Calculated properties

Task: estimate the DFT-r2SCAN result for SrSi2O5 (space group #64).
Answer: net moment 0.00 μB/atom

Q: What does DFT-r2SCAN give for HfTiC (space group C2/m)?
A: The net moment is 0.00 μB/atom.

Task: estimate the DFT-r2SCAN result for LuSnSbO6 (space group #149).
Answer: net moment 0.00 μB/atom

Q: What does r2SCANh give for Ca7CdZn8O16 (space group #8)?
A: The net moment is 0.00 μB/atom.

Q: What does HSE06+D3 give for AgIn3As2Se2 (space group P-4m2)?
A: The net moment is 0.00 μB/atom.

Task: estimate the DFT-r2SCAN result for Lu5Si3 (space group P63/mcm).
Answer: net moment 0.00 μB/atom

Q: What does DFT-r2SCAN give for Mg4ZnSe5 (space group P21)?
A: The net moment is 0.00 μB/atom.

Task: estimate the DFT-r2SCAN result for TiIrBe4 (space group #216).
Answer: net moment 0.00 μB/atom